* unsupported (100) nanosheet comprising 6 cationic layers of orthorhombic Pca21-ZrO$_2$, 1×2 surface cell, polar axis c, bare, 2 Dy on the Zr sublattice and 1 O vacancy per 51 Å² cell, defects in the middle layers: r2SCAN on r2SCAN+rVV10 geometries (remark: not checked against measurements; the doped film is only metastable; includes a rearrangement of a face) Dy incorporation energy per Dy (bixbyite Dy$_2$O$_3$ in, monoclinic ZrO$_2$ out) 0.635 eV per Dy, magnitude of the doping-induced change in the vacuum-level step 0.32 eV